First-principles data

When germanium(110) covered by gallium(III) selenide (010) is calculated with r2SCAN+rVV10, the work of interfacial separation is 1.40 J/m^2, the shortest film–substrate distance is 2.44 Å and the interface dipole is -0.409 eV. When Cu2CdSnTe4(103) covered by diplatinum silicide (100) is calculated with r2SCAN+rVV10 (remark: this method failed a lab check: work of separation), the work of interfacial separation is 1.45 J/m^2. We ran r2SCAN+rVV10 with HSE06 band edges on Fm-3m Ag(110) on Ia-3 Lu2O3(110) (remark: this method failed a lab check: a barrier's change between two metals on one substrate) and found that its n-SBH is 2.53 eV and its p-SBH is 3.19 eV. We ran r2SCAN+rVV10 on P-3m1 SnSe2(0001) on I4/mmm Sr2ZnN2(001) and found that its work of interfacial separation is 0.850 J/m^2, its shortest film–substrate distance is 3.19 Å and its interface dipole is 3.50 eV.